Simulation summary

DFT-LDA run on rhombohedral Co4GaGe3 (R3, #146), (11-20) plane strained biaxially by -1% finished: total magnetic moment per atom = 0.06 μ_B/atom
DFT (r2SCAN) run on hexagonal YMn3Ta3Ge6 (P6mm, #183) finished: total magnetic moment per atom = 0.79 μ_B/atom
WC run on orthorhombic Co3Ag (Imm2, #44) finished: total magnetic moment per atom = 1.24 μ_B/atom
vdW-DF-C09 run on orthorhombic CrZrN2Cl (F222, #22), with the lattice vectors of VZrN2Cl finished: total magnetic moment per atom = 0.00 μ_B/atom
DFT (PBEsol) run on Mn (Im-3m), at 6 GPa (remark: doubtful) finished: total magnetic moment per atom = 0.60 μ_B/atom
DFT-LDA run on Fe2CoNi (Amm2) finished: total magnetic moment per atom = 1.81 μ_B/atom
PBE+U run on triclinic Sr6Mn2Mo3O18 (P1, #1) finished: total magnetic moment per atom = 0.28 μ_B/atom
DFT (PBE) run on monoclinic LaYTi2O6 (Pm, #6), with the lattice vectors of LaYSc2O6 finished: total magnetic moment per atom = 0.20 μ_B/atom